DFT results

Compound & Symmetry & Case & Theory & Result \\
\hline
tetragonal PbGeSi$_{4}$N$_{8}$ & I$\bar{4}$, no. 82 & - & HSE & volume 11 Å³ per atom \\
AlB2-type TaB$_{2}$ & - & under biaxial strain of +3% in the (10$\bar{1}$0) plane, other dimensions fixed & r²SCAN & density of states within about 0.2 eV of the Fermi level 0.359 states/eV per atom; mean Fermi velocity 8.411 10⁵ m/s; energy relative to the unstrained cell 35.30 meV/atom; mean in-plane stress, positive in tension 19.24 GPa \\